[HSE06] HMgOF (space group Pmn21): D_calc = 2.860 g/cm^3, nearest-neighbor distance averaged over all atoms = 1.448 Å, cell length a = 3.061 Å, cell parameter along the b axis = 5.024 Å, c = 4.555 Å, average of the 6 shortest interatomic distances from the Mg site = 2.064 Å [expt.: HMgOF (phase not stated): density = 2.743 g/cm³ (X-ray density, X-ray cell volume)]
[r²SCAN] La2Ir4GeSn3 (space group P-4m2, tetragonal): D_calc = 11.53 g/cm^3, nearest-neighbor distance averaged over all atoms = 2.766 Å, cell length a = 4.458 Å, c = 10.70 Å, average distance from the Sn site to the atoms in its nearest-neighbour shell = 2.623 Å
[PBEsol] CaYPTe (space group R3m, rhombohedral): D_calc = 4.536 g/cm^3, nearest-neighbor distance averaged over all atoms = 2.894 Å, cell length a = 4.159 Å, c = 21.08 Å, average of the 6 shortest interatomic distances from the Y site = 2.942 Å
[r²SCAN] CaIn2SnO6 (space group R-3): D_calc = 5.571 g/cm^3, nearest-neighbor distance averaged over all atoms = 2.129 Å, cell length a = 5.525 Å, c = 16.39 Å, average of the 6 shortest interatomic distances from the Ca site = 2.389 Å